DFT results

Formula & Symmetry & Case & Method & Remark & Result \\
\hline
wurtzite BeO & - & vacancy-titanium pair (V_{Be}–Ti_{Be}), in the lowest form on its migration path & DFT-r2SCAN & a rival form or path lies close; not checked against measurements & relaxation volume (charge 0) 8.4 Å³ \\
α-quartz GeO2 & P3121 & interstitial As, in the lowest form on its migration path & DFT-r2SCAN & a rival form or path lies close; not checked against measurements & relaxation volume (charge -1, Fermi level at the valence band top) 35.4 Å³; relaxation volume (charge -1, Fermi level at the conduction band bottom) 28.8 Å³ \\